ordered PbSnTe₀.₅S₀.₅Se in P4/mmm, tetragonal, under biaxial strain of +1.5% in the (100) plane
functional: DFT-LDA
theoretical electronic band gap: 0.00 eV

Cd₂ZnS₃ in Imm2, orthorhombic, 3 GPa
functional: r2SCAN+D4
theoretical electronic band gap: 1.90 eV

ordered In₀.₅Al₀.₅N in Pna2₁, orthorhombic, ε_[010] = -1%, uniaxial
functional: GGA-PBE
theoretical electronic band gap: 1.51 eV
experiment: In0.5Al0.5N (alloy, wurtzite, P63mc): optical gap 2.56 eV (film, sputtered on sapphire, degenerate n-type 10^20-10^21 cm-3, Burstein-Moss shifted)

wurtzite gallium nitride in P6₃mc, hexagonal, [0001], [11-20] shear strain component = +5.4%
functional: GW (G0W0 from PBE)
theoretical electronic band gap: 2.59 eV
experiment: unstrained GaN (wurtzite, P63mc): band gap 3.4 eV (at Γ)

CdZnO2 in P-4m2
functional: HSEsol
theoretical electronic band gap: 1.31 eV

Na₂PO₈Cl in P3, trigonal
functional: WC
remark: doubtful: it relaxed to a cell whose proportions differ from the given one's by over 8%
theoretical electronic band gap: 0.00 eV

Cd₆Te₅Se in P31m, trigonal, under biaxial strain of +1.6% in the (0001) plane
functional: PBE+D3
theoretical electronic band gap: 0.50 eV

ordered In₀.₅GaAl₀.₅S₃ in Cm, monoclinic
functional: TPSS
theoretical electronic band gap: 1.37 eV

Hf₂WSiC₄ in P3m1, trigonal, 2 GPa
functional: GGA-PBEsol
theoretical electronic band gap: 0.00 eV

MoNb2N3 in C2/m
functional: SCAN
theoretical electronic band gap: 0.00 eV

Pb₆C₅Ge in Cm, monoclinic
functional: revTPSS
theoretical electronic band gap: 0.00 eV

Sr2HfRuO6 in P4/mmm
functional: HSEsol
remark: doubtful: the run may have ended in a false, metastable or unconverged electronic or spin state
theoretical electronic band gap: 0.00 eV